Computed values

Al3 Ca2 Si1 (R3̄m, no. 166) | r2SCAN | permittivity at 633 nm (ε1) -6.2 | permittivity at 633 nm (ε2) 22
ordered Mg₀.₅Zn₀.₅Cu (P4/mmm, no. 123) | r2SCAN | permittivity at 633 nm (ε1) -8.4 | permittivity at 633 nm (ε2) 5.8
Ag1 In2 Y2 (C2/m, no. 12) | r2SCAN | permittivity at 633 nm (ε1) -2.2 | permittivity at 633 nm (ε2) 11
Au1 Pd1 S2 (R3̄m, no. 166) | r2SCAN | permittivity at 633 nm (ε1) 4.3 | permittivity at 633 nm (ε2) 15